At the B3LYP level, SrGe₃Se₄ in R3m shows a ΔE_f of -0.76 eV atom⁻¹.